{"compound": "bixbyite In2O3", "space_group": "Ia-3", "system": "Ge on In's site next to Zn on In's site, charge +1, spin 1/2, on the In site with 6 O at a mean 2.18 Å and the In site with 6 O at a mean 2.19 Å, about C1 symmetry, nucleus: In with 6 O at 2.11 to 2.43 Å, 2.43 Å from the atom with the most spin", "method": "PBEsol on HSE06 geometries", "remark": "a lower, rearranged state exists", "¹¹⁵In nuclear quadrupole coupling constant [MHz]": -123, "Voronoi spin population of the atom [electrons]": -0.002}